Calculated properties

Within HSE06, a complex of fluorine in an interstitial position and tin substituting for gallium (F_i–Sn_Ga) in GaN (charge +1, spin 1/2, about C1 symmetry, nucleus: Ga with 4 N at 1.92 to 1.97 Å, 1.94 Å from the atom with the most spin) (remark: the isotropic part lacks core polarization) is found to have an isotropic hf interaction constant a of ⁶⁹Ga of -76.5 MHz and a Ga-69 dipolar hyperfine constant A_dip (A∥ = A_iso + 2A_dip) of -1.95 MHz.